We ran r2SCAN+rVV10 on R-3m Ti5Al2C3(0001) on Pbcn CaNb2O6(010) (remark: this method failed a lab check: work of separation) and found that its work of separation is 2.94 J m⁻².

When a PrH2(110)/Sr2Ta2O7(010) stack is calculated with r2SCAN+rVV10 with HSE06 band edges (remark: this method failed a lab check: a barrier's change between two metals on one substrate; 4f levels left out), the n-type Schottky barrier is 0.11 eV and the p-type Schottky barrier is 4.25 eV.

When a CaF2(110)/HfSe3(001) stack is calculated with r2SCAN+rVV10, the work of separation is 0.33 J m⁻², the shortest interatomic distance across the interface is 3.16 Å and the interfacial dipole is 0.06 eV.

We ran r²SCAN on InAs(001) covered by LaS and found that its γ_int is 0.43 J m⁻².